## Ba3Ca3Se5S (#8)
r2SCAN results
volume per atom: 30.6 Å³/atom

## Ba2GaO3Cl (#129)
r2SCAN results
volume per atom: 17.8 Å³/atom

## CsLaTe2 (#160)
MACE-MPA-0+D3(BJ) (machine-learned potential) results
lowest zone-center optical phonon frequency (negative if imaginary): 47.33 1/cm

## BTe (#164)
rVV10 results
lowest zone-center optical phonon frequency (negative if imaginary): 90.81 1/cm